formula  space group  functional  net moment [μB per atom]
PtC₂O₂I₂  #64  r²SCAN+D4  0.00
K2ReI6  P21/c  r2SCAN  0.00
hydronium alunite (Al₃H₉S₂O₁₅)  #160  r²SCAN+rVV10  0.00
Ta2NbS6  P-31m  r²SCAN+rVV10  0.00
HgCdAsBr  #51  r²SCAN+rVV10  0.00
PbLu₂Se₄  #36  HSE06+D3  0.00
Mg(O₂)₂  #94  r2SCAN  0.00
La5Co3Te4  R-3m  r2SCAN  0.21
Ti₄P₇  #6  r2SCAN  0.00
Cs2CuPaS4  Fddd  r²SCAN+rVV10  0.00
Sn₂IF₃  #164  HSE06  0.00
ZrTaIr₆B₂  #225  r2SCAN  0.04
SrVHO₂  #123  r²SCAN+rVV10  0.00
Zr₄IrTe₃  #187  r2SCAN  0.00
Pa2Au2In  P4/mbm  r2SCAN  0.00
PbPS₃  #14  PBE  0.00
BiIrF₆  #166  r2SCAN  0.00
Sr₃TaAs₃O  #160  PBE  0.00
Li3Mn2Cu2P3  I4mm  r2SCAN  0.00
Cr₂V₃Se₆  #146  r2SCAN  0.82
TiMnNi₂Ga₂  #194  r2SCAN  0.41
BaAg₂Ge₂  #139  r²SCAN+rVV10  0.00
Ni₄Mn₅F₁₈  #150  r²SCAN+U  0.63
Mg₂Ni₆BH  #123  r2SCAN  0.00
ordered Mg₀.₅Zn₀.₅O  #33  PBE  0.00
ZrIn4  Cmmm  r2SCAN  0.00
SnTaS₂  #194  r²SCAN+rVV10  0.00
Ba₂BiIrO₆  #148  r2SCAN  0.00
ScMn₆Si₆  #191  r2SCAN  0.00
CePtSn  #62  r2SCAN  0.00
Bi₂InGaO₆  #6  r²SCAN+rVV10  0.00
Li₄Ba₃As₄  #71  PBE  0.00